| Formula | System | Functional | Remark | Result |
|---|---|---|---|---|
| (Zn, La) co-substituted perovskite SrTiO₃ (1 Zn on Ti sites and 2 La on Sr sites per 8 formula units) | lowest-energy configuration found, zero stress, space group P1, pseudocubic axes with a ≤ b ≤ c | PBEsol on r2SCAN+rVV10 geometries | not checked against measurements | site-averaged aa component of the O Born effective charge tensor -3.00 e; average Born dynamical charge of O along b -3.04 e; average Born effective charge of O along the c axis -3.03 e |
| the gas-phase dissociative ionization e⁻ + IO → O + I⁺ + 2 e⁻ | - | ωB97M-V//ωB97X-D3(BJ) | not checked against measurements | Eth (thermochemical, 0 K) 12.48 eV |
| amorphous multicomponent oxide with In, Ga and Zn cations in a mole ratio of 4:2:3 | O atom (bonded to 2 In and 1 Zn at 1.91 to 2.06 Å), quenched structure 3, no defects | LAK on r2SCAN geometries | such values missed their lab check; a learned potential made the glass | electric quadrupole coupling constant C_Q of the O-17 nucleus 4.46 MHz |
| fluorinated β-Ga₂O₃ (010) surface with an F coverage of 11.6 nm⁻² | ligand transfer F* + SiCl4 → Cl* + SiFCl3, which hands Cl to a top Ga atom (originally bonded to 3 F and 2 O), in-plane supercell area: 1.37 nm2 | transition-state theory on r2SCAN+rVV10 | this method missed its lab check on barriers; the surface is metastable, as it has a lower form | log10(rate/s⁻¹) per free site, from the gas at 1 Torr and 150 °C 4.0; log10(rate/s⁻¹) per free site, from the gas at 1 Torr and 250 °C 3.4; log10(rate/s⁻¹) per free site, from the gas at 1 Torr and 350 °C 2.9; log10(k/s⁻¹) from the adsorbed state at 150 °C 8.0; log10(k/s⁻¹) from the adsorbed state at 250 °C 9.0; log10(k/s⁻¹) from the adsorbed state at 350 °C 9.6 |
| Ru(0001) surface reaction step RuCl₂(CO)₃(s) + Zn(C₂H₅)(s) → Zn(C₂H₅)Cl(s) + RuCl(CO)₃(s), with (s) denoting an adsorbed surface species | - | r2SCAN+rVV10//rev-vdW-DF2 | the same calculation in rev-vdW-DF2 missed its lab check; only an estimate, as no saddle converged; a reactant or product has no intact minimum | transition-state energy relative to the separately adsorbed reactants 0.84 eV |
| reaction Ta(N(CH3)2)3* → Ta(N(CH3)2)2* + N(CH3)2* on N-terminated ε-TaN(10-11) | - | harmonic transition-state theory on r2SCAN+rVV10//rev-vdW-DF2 | the same calculation in rev-vdW-DF2 missed its lab check on barriers | log10(kf/s⁻¹) at 200 °C 6.1; log10(kf/s⁻¹) at 300 °C 7.3; log10(kf/s⁻¹) at 400 °C 8.1; log10 of the backward rate constant in site⁻¹ s⁻¹ at 300 °C and unit coverages 1.3 |
| a free-standing (101) film of 7 cation layers cut from polar orthorhombic (Pca21) HfO2 | polar axis c, bare | r2SCAN+rVV10 | this method missed its lab check; it may have no barrier to the lower form; only metastable | bulk-referenced out-of-plane strain between cation planes 1 and 2 (labeled from the face with positive bound polarization charge) -24.8 %; bulk-referenced out-of-plane strain between cation planes 2 and 3 (labeled from the face with positive bound polarization charge) 11.5 %; bulk-referenced out-of-plane strain between cation planes 3 and 4 (labeled from the face with positive bound polarization charge) -3.0 %; bulk-referenced out-of-plane strain between cation planes 4 and 5 (labeled from the face with positive bound polarization charge) 3.2 %; bulk-referenced out-of-plane strain between cation planes 5 and 6 (labeled from the face with positive bound polarization charge) 6.9 %; bulk-referenced out-of-plane strain between cation planes 6 and 7 (labeled from the face with positive bound polarization charge) -11.8 % |
| low-density a-InGaZnO₄ (ρ = 4.75 g/cm³) | Ga atom (bonded to 4 O at 1.82 to 1.89 Å), quenched structure 2, no defects | HSE06 on r2SCAN geometries | such values missed their lab check; a learned potential made the glass | gallium-71 quadrupolar coupling C_Q 16.8 MHz |
| the gas-phase reaction HfCp2(NEtMe)2 → HfCp2(NEtMe) + NEtMe | - | PBE0-D3(BJ) | not checked against measurements | DH_298 (bond dissociation enthalpy) 296.2 kJ mol⁻¹; molar reaction entropy Δ_rS_m at 298 K and 1 bar 226 J/(mol K) |
| sapphire (Al₂O₃) | pair made of C substituting for Al and the Al vacancy, charge -1, spin 1/2, about C1 symmetry, nucleus: O with 3 Al at 1.87 to 1.94 Å, with the most spin | PBEsol on HSE06 geometries | - | Fermi contact hyperfine coupling a_iso of ¹⁷O -25.6 MHz; oxygen-17 anisotropic hyperfine constant b, defined by A∥ = a + 2b -81.3 MHz; quadrupolar coupling constant χ of oxygen-17 -7.40 MHz; spin density integrated over the atom's Voronoi cell 0.529 electrons |
| amorphous SiO2 with 4.1 Si-CH3 per nm² | intact adsorbed ZrCp(NMe2)3, coverage 0.69 per nm² | r2SCAN on r2SCAN+rVV10 geometries | one small patch, and a learned potential made the glass | E_vac(with adsorbate) − E_vac(without adsorbate) 0.14 eV |
| Si dangling bond with three C back bonds near the interface of SiO₂ on 4H-SiC{0001} polar faces | 0.8 Å into the 4H-SiC from interface 1, the Si face, (0001), of 4H-SiC against SiO2, total charge 0, reaction: Si• + H2 → Si-H + H | r2SCAN + harmonic transition-state theory | one path at one site in one model; the released atom ends up bonded, not free; only H's modes are counted; no tunnelling; the same calculation in HSE06 missed its lab check | forward-rate isotope ratio, H over D, at T = 125 °C 3.6; forward-rate isotope ratio, H over D, at T = 400 °C 2.6; reverse H/D kinetic isotope effect at 125 °C 4.4; reverse H/D kinetic isotope effect at 400 °C 2.4 |